Computed values

- nickel monoaluminide [Pm-3m], tungsten diffusing by the vacancy mechanism, substituting for Al, as a complex with a vacant Al site: RPBE on r2SCAN geometries (remark: not checked against measurements; activation energies built on it missed their lab check) migration barrier (in all three dimensions) 2.44 eV, top of the highest hop in which the guest moves (above the lowest guest-vacancy pair) 2.44 eV